Simulation summary

clean W(110), reaction [C2H3O2]* + WF6 → F* + [C2H3O2]WF5* at a full inhibitor layer of acetic acid (bound by AcOH → C2H3O2* + ½ H2; 7.4 per nm²), less one molecule per cell,, supercell area 1.48 nm², p_gas = 10 Pa by transition-state theory on r²SCAN+rVV10 (remark: not checked against measurements; a higher saddle may lie on the way; an unconfirmed saddle; with estimated vibrations) -> log10 of the reverse rate constant in s⁻¹ (400 °C) -0.6
non-crystalline HfO2 with 6.7 surface OH groups per square nanometer, reaction O-H* + LaCp3 → O-La(C5H5)2* + CpH (LaCp3 = tris(cyclopentadienyl)lanthanum) at a full inhibitor layer of aniline (bound by aniline + OH* → C6H6N* + H2O; 4.2 per nm²), less one molecule per cell,, 1.19 nm² supercell by r²SCAN+rVV10 (remark: a surface atom is drawn up, over an unknown barrier; an unconfirmed saddle; one patch of a glass that a learned potential made) -> reacting H-C distance at the transition state 1.34 Å, reacting La-O distance at the transition state 2.51 Å, reacting O-H distance at the transition state 1.30 Å, reacting La-C distance at the transition state (shortest of 5) 2.98 Å, reacting La-C distance at the transition state (longest of 5) 3.93 Å
pristine cubic TaN(100), distorted, reaction HfCp2Cl2 → Hf(C5H5)2Cl* + Cl* (HfCp2Cl2 = dichlorobis(cyclopentadienyl)hafnium), supercell area 1.54 nm², p_gas = 10 Pa by transition-state theory on r²SCAN+rVV10 (remark: this method missed its lab check on sticking probabilities; a structure isn't fully relaxed; its electronic state is in doubt; the ideal slab's distortion is peculiar to this cell) -> Arrhenius activation energy of the reaction from the adsorbed state (250 °C) 0.32 eV, log10 of the prefactor of the reaction from the adsorbed state in s⁻¹ (250 °C) 12.6, log10 of the rate constant of the reaction from the adsorbed state in s⁻¹ (250 °C) 9.5, log10 of the forward rate per site in s⁻¹, ignoring the reverse reaction (250 °C) 4.1
clean Mo(110), reaction [C5H4N]* + MoO2Cl2 → Cl* + [C5H4N]MoO2Cl* at a full inhibitor layer of pyridine (bound by pyridine → C5H4N* + ½ H2; 4.6 per nm²), supercell area 1.54 nm², p_gas = 10 Pa by transition-state theory on r²SCAN+rVV10 (remark: not checked against measurements; from a constrained structure, not a true saddle; the adsorbed precursor is ionized, so this holds only at about one per cell; the product can fall back, so it assumes a further step that takes 1 s; with estimated vibrations) -> log10 of the net rate per site in s⁻¹, ignoring competing reactions (250 °C) -9.8, log10 of the net rate per site in s⁻¹, ignoring competing reactions (400 °C) -10.8, log10 of the net rate per site in s⁻¹, ignoring competing reactions (550 °C) -11.4
clean (100)-oriented TiN surface, reaction Ru(tmm)(CO)3 → Ru(tmm)(CO)2* + CO* (Ru(tmm)(CO)3 = tricarbonyl(trimethylenemethane)ruthenium) at a full inhibitor layer of imidazole (bound by imidazole → C3H3N2* + ½ H2; 3.9 per nm²), less one molecule per cell,, supercell area 1.78 nm², p_gas = 10 Pa by transition-state theory on rev-vdW-DF2//r²SCAN+rVV10 (remark: not checked against measurements; from a constrained structure, not a true saddle; the inhibitors move aside, over an unknown barrier; the top may be a constrained point on the way into the layer; with estimated vibrations) -> Arrhenius activation energy of the reaction from the adsorbed state (250 °C) 1.09 eV, log10 of the rate constant of the reaction from the adsorbed state in s⁻¹ (250 °C) 2.6, log10 of the reverse rate constant in s⁻¹ (250 °C) 3.6, log10 of the forward rate per site in s⁻¹, ignoring the reverse reaction (250 °C) -2.5
bare Ru(0001), reaction C5H9O2* → C5H9O* + O* at a full inhibitor layer of pivalic acid (bound by tBuCOOH → C5H9O2* + ½ H2; 3.8 per nm²), 1.57 nm² cell by transition-state theory on r²SCAN+rVV10 (remark: this method missed its lab check on layers' densities and losses; faster ways of decomposing weren't searched; the loss may only thin the layer; the product can fall back, so it assumes a further step that takes 1 s; the products may lie far above their lowest places; with estimated vibrations) -> log10 of the net rate per site in s⁻¹, ignoring competing reactions (150 °C) -4.5, log10 of the net rate per site in s⁻¹, ignoring competing reactions (250 °C) -3.6, log10 of the net rate per site in s⁻¹, ignoring competing reactions (350 °C) -3.1, log10 of the net rate per site in s⁻¹, ignoring competing reactions (450 °C) -2.7
clean Cu(111), reaction Hf(NMe2)4 → C8H23HfN4* + H* (by C-H scission; Hf(NMe2)4 = tetrakis(dimethylamido)hafnium) at a full inhibitor layer of butyltrihydroxysilane (bound by Si(nBu)(OH)3 → SiC4H11O3* + ½ H2; 5.4 per nm²), less one molecule per cell,, supercell area 1.48 nm², p_gas = 10 Pa by transition-state theory on r²SCAN+rVV10 (remark: not checked against measurements; from a constrained structure, not a true saddle; the final products' energy is unknown; the inhibitors move aside, over an unknown barrier; the reference layer relaxed to a lower form; with estimated vibrations) -> log10 of the net rate per site in s⁻¹, ignoring competing reactions (150 °C) -42.2, log10 of the net rate per site in s⁻¹, ignoring competing reactions (250 °C) -35.2, log10 of the net rate per site in s⁻¹, ignoring competing reactions (350 °C) -30.3
non-crystalline SiO2 with 4.1 surface OH groups per square nanometer, tris(methylcyclopentadienyl)yttrium adsorbed on a full inhibitor layer of (dimethylamino)trimethylsilane (bound by SiMe3(NMe2) + H* → SiC3H9* + C2H7N; 2.8 per nm²), less one molecule per cell,, 1.45 nm² supercell by transition-state theory on r²SCAN+rVV10 (remark: not checked against measurements; one patch of a glass that a learned potential made; the slab has a lower form; with estimated vibrations) -> Arrhenius activation energy of molecular desorption (250 °C) 0.82 eV, log10 of the prefactor of molecular desorption in s⁻¹ (250 °C) 18.2, log10 of the rate constant of molecular desorption in s⁻¹ (150 °C) 8.4, log10 of the rate constant of molecular desorption in s⁻¹ (250 °C) 10.3, log10 of the rate constant of molecular desorption in s⁻¹ (350 °C) 11.6
non-crystalline Al2O3 with 7.2 surface OH groups per square nanometer, reaction [C6H6N]* + WOCl4 → Cl* + [C6H6N]WOCl3 at a full inhibitor layer of aniline (bound by aniline + OH* → C6H6N* + H2O; 4.5 per nm²), less one molecule per cell,, supercell area 1.11 nm², p_gas = 10 Pa by transition-state theory on r²SCAN+rVV10 (remark: not checked against measurements; from a constrained structure, not a true saddle; one patch of a glass that a learned potential made; the slab has a lower form; with estimated vibrations) -> log10 of the net rate per site in s⁻¹, ignoring competing reactions (250 °C) -3.1, log10 of the net rate per site in s⁻¹, ignoring competing reactions (400 °C) -2.6, log10 of the net rate per site in s⁻¹, ignoring competing reactions (550 °C) -2.2
clean Pt(111) vs. a-Si3N4, σ(NH2) = 4.3 nm⁻², σ(NH) = 4.3 nm⁻², initial uptake of bis(acetylacetonato)dioxomolybdenum with no inhibitor, 10 Pa precursor partial pressure by transition-state theory on optB88-vdW//r²SCAN+rVV10 (no better than guessing on published processes) (remark: r2SCAN+rVV10 missed its lab check on sticking probabilities; first steps on ideal surfaces, not a film's selectivity; one patch of a glass that a learned potential made; the slab has a lower form; this approach missed its lab check on selectivity; uptake on Pt(111) may be too high; uptake on Si3N4 may be too low) -> log10 of the uptake rate on Pt(111) over that on Si3N4 (150 °C) 0.1, log10 of the uptake rate on Pt(111) over that on Si3N4 (250 °C) 0.8, log10 of the uptake rate on Pt(111) over that on Si3N4 (350 °C) 1.6
amorphous Si3N4 with surface densities of 4.3 NH2 and 4.3 NH per nm², reaction N-H* + HfCp(NMe2)3 → N-Hf(C5H5)(NMe2)2* + HNMe2 (HfCp(NMe2)3 = (cyclopentadienyl)tris(dimethylamido)hafnium), 1.16 nm² supercell by r²SCAN+rVV10 (remark: this method missed its lab check on barriers; a lower, reacted state exists; its edge-sharing tetrahedra may be unusually reactive; one patch of a glass that a learned potential made; the slab has a lower form) -> activation barrier (from the adsorbed state) 0.61 eV
amorphous MoO3 with 4.1 OH/nm² (model of the native oxide on Mo), reaction O-[C4H12NSi]* + HfCl4 → O-HfCl3* + [C4H12NSi]Cl at a full inhibitor layer of bis(dimethylamino)dimethylsilane (bound by SiMe2(NMe2)2 + H* → SiC4H12N* + C2H7N; 2.0 per nm²), less one molecule per cell,, supercell area 1.46 nm², p_gas = 10 Pa by transition-state theory on r²SCAN+rVV10 (remark: not checked against measurements; a surface atom is drawn up, over an unknown barrier; from a constrained structure, not a true saddle; one patch of a glass that a learned potential made; the reference layer relaxed to a lower form; with estimated vibrations) -> log10 of the net rate per site in s⁻¹, ignoring competing reactions (150 °C) -8.7, log10 of the net rate per site in s⁻¹, ignoring competing reactions (250 °C) -6.6, log10 of the net rate per site in s⁻¹, ignoring competing reactions (350 °C) -5.7
Co(0001), with a full layer of H in fcc hollows, reaction Ru(EtCp)2 → Ru(EtCp)* + EtCp* (Ru(EtCp)2 = bis(ethylcyclopentadienyl)ruthenium), 0.84 nm² cell by RPBE//r²SCAN+rVV10 (remark: r2SCAN+rVV10 missed its lab check on barriers; a higher saddle may lie on the way; an unconfirmed saddle; crowded by its periodic images) -> activation barrier (from the adsorbed state) 3.08 eV
wurtzite CoO(0001) with 5.7 bridging OH per nm² (a model of cobalt's native oxide), reaction Ru(acac)2(CO)2 → RuC12H14O6* (in which the surface's O-H bond parts; Ru(acac)2(CO)2 = bis(acetylacetonato)dicarbonylruthenium), 1.40 nm² cell, gas at 10 Pa by transition-state theory on r²SCAN+rVV10 (remark: this method missed its lab check on sticking probabilities; a lower, reacted state exists; the product can fall back, so it assumes a further step that takes 1 s) -> log10 of the net rate per site in s⁻¹, ignoring competing reactions (150 °C) -2.5, log10 of the net rate per site in s⁻¹, ignoring competing reactions (250 °C) -3.3, log10 of the net rate per site in s⁻¹, ignoring competing reactions (350 °C) -5.3, log10 of the net rate per site in s⁻¹, ignoring competing reactions (450 °C) -6.9
silicon (100) surface, 2×1 dimer reconstruction, with one chlorine atom on each dimer atom, (cyclopentadienyl)tris(dimethylamido)hafnium adsorbed, 1.18 nm² supercell by transition-state theory on HSE06-D3(BJ)//r²SCAN+rVV10 (remark: not checked against measurements; an electron probably moves on adsorption) -> log10 of the rate constant of molecular desorption in s⁻¹ (150 °C) 12.2
(2×1)-reconstructed Si0.5Ge0.5(100) with each dimer atom capped by one H, reaction Ru(dmbd)(CO)3 → Ru(dmbd)(CO)2* + CO (Ru(dmbd)(CO)3 = tricarbonyl(2,3-dimethylbutadiene)ruthenium), 1.22 nm² supercell by r²SCAN+rVV10 (remark: not checked against measurements; one random arrangement of the alloy) -> reaction energy (from the separated reactants to the adsorbed products) 0.35 eV, reaction energy (from the separated reactants to the separated products) 0.48 eV, desorption energy of the gaseous product 0.12 eV
hydroxylated monoclinic ZrO2(-111), with 4.5 bridging OH per nm², carrying the product of O-H* + MoO2(acac)2 → O-MoO2(acac)* + Hacac, reaction MoO2(acac)* + H2 → MoHO2* + Hacac, supercell area 1.33 nm², p_gas = 10 Pa by transition-state theory on HSE06-D3(BJ)//r²SCAN+rVV10 (remark: not checked against measurements) -> log10 of the net rate per site in s⁻¹, ignoring competing reactions (150 °C) -13.5, log10 of the net rate per site in s⁻¹, ignoring competing reactions (250 °C) -10.4, log10 of the net rate per site in s⁻¹, ignoring competing reactions (350 °C) -8.3, log10 of the net rate per site in s⁻¹, ignoring competing reactions (450 °C) -6.7
hydroxylated hexagonal La2O3(0001), with 10.0 OH per nm², reaction [C6H5N]H* + Hf(NMe2)4 → [C6H5N]Hf(NMe2)3* + HNMe2 (Hf(NMe2)4 = tetrakis(dimethylamido)hafnium) at a full inhibitor layer of aniline (bound by aniline + OH* → C6H6N* + H2O; 3.3 per nm²), 1.20 nm² cell, gas at 10 Pa by transition-state theory on HSE06-D3(BJ)//r²SCAN+rVV10 (remark: not checked against measurements; a higher saddle may lie on the way; an unconfirmed saddle; other bonds change too; the slab has a lower form; the surface has many forms, and lower ones may exist; the true top may be higher; with estimated vibrations) -> log10 of the net rate per site in s⁻¹, ignoring competing reactions (150 °C) -19.9, log10 of the net rate per site in s⁻¹, ignoring competing reactions (250 °C) -17.5, log10 of the net rate per site in s⁻¹, ignoring competing reactions (350 °C) -15.8
clean Rh(111), reaction [C6H5N]H* + Ru(EtCp)2 → [C6H5N]Ru(EtCp)* + EtCpH (Ru(EtCp)2 = bis(ethylcyclopentadienyl)ruthenium) at a full inhibitor layer of aniline (bound by aniline → C6H6N* + ½ H2; 3.0 per nm²), less one molecule per cell,, 0.99 nm² supercell by r²SCAN+rVV10 (remark: an unconfirmed saddle; r2SCAN+rVV10's magnetism here may be an artefact) -> reacting H-C distance at the transition state 1.20 Å, reacting Ru-N distance at the transition state 2.01 Å, reacting N-H distance at the transition state 1.57 Å, reacting Ru-C distance at the transition state (shortest of 5) 2.13 Å, reacting Ru-C distance at the transition state (longest of 5) 3.08 Å